First-principles data

When Cu2CrGaO4 in P-3m1 (UUD spin structure) is calculated with N12, the largest on-site spin moment is 2.710 μB and the E − E(FM start) is -28.71 meV per Cr atom.
When AuSnSb in F-43m is calculated with PET-OMat-S (machine-learned potential), the longitudinal sound speed in the polycrystalline material is 2.963 km/s, the polycrystalline shear wave velocity is 0.962 km/s and the ΘD (elastic) is 109.0 K.